monoclinic Sb2S3 (antimony trisulfide) (space group P2_1/m) / r²SCAN+rVV10 (remark: without LO-TO splitting) / top zone-centre optical mode 334 cm^-1